Calculated properties

compound	system	method	remark	charge-transition level (+2/+1) above the valence band edge of bixbyite In2O3 [eV]	charge-transition level (+1/0) above the valence band edge of bixbyite In2O3 [eV]
nitrogen-decorated oxygen vacancy close to the a-Al2O3/bixbyite-In2O3(001) interface	4.7 Å inside the bixbyite In2O3 layer, measured from interface 1	r²SCAN	one site in one model; a metastable level in HSE06; the same calculation in HSE06 missed its lab check	0.15	0.54